Calculated properties

[CCSD(T)//ωB97X-D3(BJ)] gas-phase protolysis Si(CH3)3(N(CH3)2) + N2H4 → Si(CH3)2(N(CH3)2)(NHNH2) + CH4: enthalpy of reaction at 298 K = -71.4 kJ/mol
[PW6B95-D3(BJ)//ωB97X-D3(BJ)] gas-phase ligand-exchange reaction TaBr₅ + SiH₃N(CH₃)₂ → Ta(N(CH₃)₂)Br₄ + SiH₃Br (remark: not checked against measurements): enthalpy of reaction at 298 K = -35.3 kJ/mol
[ωB97M-V//PBE0-D3(BJ)] gas-phase reaction La(NMe2)3 → LaH(NMe2)2 + MeN=CH2 (remark: not checked against measurements): reaction enthalpy at 298 K = 185.8 kJ/mol, reaction free energy at 298 K and 1 bar = 133 kJ/mol, reaction free energy at 500 K and 1 bar = 94 kJ/mol, reaction free energy at 700 K and 1 bar = 55 kJ/mol
[PBE0-D3(BJ)] gas-phase reaction Ni(CH2CHCH2)Cp → Ni + cyclo[CH(CH2CHCH2)CHCHCHCH] (remark: not checked against measurements; a ground state's spin is unsure): reaction enthalpy at 298 K = 327.2 kJ/mol, ΔS at 298 K and 1 bar = 160 J/(mol K)
[PBE0-D3(BJ)] gas-phase reaction Ti(iBu)(OMe)3 → TiH(OMe)3 + Me2C=CH2 (remark: not checked against measurements): reaction enthalpy at 298 K = 114.0 kJ/mol, reaction entropy change at 298 K, 1 bar = 171 J/(mol K)
[PW6B95-D3(BJ)//ωB97X-D3(BJ)] gas-phase reaction CoCp(CO) + cyclo[NHSiH2NHSiH2] → CoH(cyclo[NSiH2NHSiH2])Cp(CO), second reactant: a molecular model of a silazane ring of two Si; surface modeled: silicon nitride (remark: not checked against measurements; a structure keeps a stray imaginary mode): enthalpy of reaction at 298 K = 52.1 kJ/mol
[ωB97M-V//PBE0-D3(BJ)] gas-phase reaction SiI3OCH(CH2N(CH3)2)(CH3) → SiIOCH(CH2N(CH3)2)(CH3) + I2 (remark: not checked against measurements): reaction enthalpy at 298 K = 208.2 kJ/mol
[ωB97M-V//PBE0-D3(BJ)] gas-phase reaction Al(N(CH3)2)2(acac) → Al(CH3C(O)CHC(CH2)O)(N(CH3)2) + HN(CH3)2, acac: acetylacetonate (remark: not checked against measurements): reaction enthalpy at 298 K = 179.6 kJ/mol
[ωB97M(2)//PBE0-D3(BJ)] gas-phase reaction S(OiPr)2 → SH(OiPr) + Me2CO (remark: not checked against measurements): reaction enthalpy at 298 K = 6.8 kJ/mol
[PBE0-D3(BJ)] gas-phase reaction TiCpEt3 → TiCpHEt2 + C2H4 (remark: not checked against measurements): reaction enthalpy at 298 K = 130.9 kJ/mol, reaction entropy change at 298 K, 1 bar = 143 J/(mol K)
[CCSD(T)//ωB97X-D3(BJ)] the gas-phase oxidative addition IrH(CO)3 + NH3 → IrH2(NH2)(CO)3 (remark: the same calculation in ωB97M-V missed its lab check on transition metals' reaction enthalpies): enthalpy of reaction at 298 K = 15.1 kJ/mol
[ωB97M-V//PBE0-D3(BJ)] gas-phase reaction WBr5 + SiH4 → WHBr4 + SiH3Br (remark: not checked against measurements; spin-orbit coupling is treated only roughly): reaction enthalpy at 298 K = -3.9 kJ/mol, reaction free energy at 298 K and 1 bar = -14 kJ/mol, reaction free energy at 500 K and 1 bar = -20 kJ/mol, reaction free energy at 700 K and 1 bar = -26 kJ/mol
[r2SCAN-D4//PBE0-D3(BJ)] gas-phase reaction Mo(CH2CHCH2)Cp(CO)2 → MoCp(CO)2 + CH2CHCH2 (remark: not checked against measurements; a ground state's spin is unsure): reaction enthalpy at 298 K = 314.5 kJ/mol
[PBE0-D3(BJ)] the gas-phase reaction TaCl4(NEt2) → TaHCl4 + EtN=CHMe (remark: not checked against measurements): reaction enthalpy at 298 K = 200.0 kJ/mol, reaction entropy change at 298 K, 1 bar = 191 J/(mol K)
[ωB97M(2)//PBE0-D3(BJ)] gas-phase reaction SiH2(NMe2)2 → SiH(NMe2) + HNMe2 (remark: not checked against measurements): reaction enthalpy at 298 K = 206.2 kJ/mol
[ωB97M-V//PBE0-D3(BJ)] gas-phase reaction Ti(NMe2)4 + SiH4 → TiH(NMe2)3 + SiH3(NMe2) (remark: not checked against measurements): reaction enthalpy at 298 K = 47.5 kJ/mol, reaction free energy at 298 K and 1 bar = 39 kJ/mol, reaction free energy at 500 K and 1 bar = 31 kJ/mol, reaction free energy at 700 K and 1 bar = 22 kJ/mol
[PW6B95-D3(BJ)//ωB97X-D3(BJ)] gas-phase abstraction Pt(CH3)3Cp + OH → Pt(CH2)(CH3)2Cp + H2O (remark: the same calculation in ωB97M-V missed its lab check on transition metals' reaction enthalpies): enthalpy of reaction at 298 K = -72.5 kJ/mol
[ωB97M-V//PBE0-D3(BJ)] the gas-phase reaction ZnH(iBu) → ZnH2 + Me2C=CH2 (remark: not checked against measurements): reaction enthalpy at 298 K = 86.8 kJ/mol, reaction free energy at 298 K and 1 bar = 45 kJ/mol, reaction free energy at 500 K and 1 bar = 16 kJ/mol, reaction free energy at 700 K and 1 bar = -13 kJ/mol
[CCSD(T)//PBE0-D3(BJ)] gas-phase reaction Sb(OiPr)3 + H2O → Sb(OH)(OiPr)2 + iPrOH (remark: not checked against measurements): reaction enthalpy at 298 K = 7.2 kJ/mol
[PW6B95-D3(BJ)//ωB97X-D3(BJ)] Ga(C₂H₅)₃ + HCOOH → Ga(C₂H₅)₂(HCOO) + C₂H₆ (gas-phase protonolysis): enthalpy of reaction at 298 K = -170.1 kJ/mol
[PW6B95-D3(BJ)//ωB97X-D3(BJ)] the gas-phase protolysis RuCp2 + HCOOH → Ru(HCOO)Cp + CpH (remark: the same calculation in ωB97M-V missed its lab check on transition metals' reaction enthalpies): enthalpy of reaction at 298 K = 200.9 kJ/mol
[ωB97M(2)//PBE0-D3(BJ)] gas-phase reaction AlHMe2 + NH3 → AlHMe(NH2) + CH4 (remark: not checked against measurements): reaction enthalpy at 298 K = -102.9 kJ/mol
[RPBE//PBE0-D3(BJ)] gas-phase reaction CH3CH2CH2CH3 → 2 C2H5: reaction enthalpy at 298 K = 317.6 kJ/mol
[ωB97M-V//PBE0-D3(BJ)] gas-phase reaction GaH3 + NH3 → GaH2(NH2) + H2 (remark: not checked against measurements): reaction enthalpy at 298 K = -38.4 kJ/mol, reaction free energy at 298 K and 1 bar = -34 kJ/mol, reaction free energy at 500 K and 1 bar = -31 kJ/mol, reaction free energy at 700 K and 1 bar = -30 kJ/mol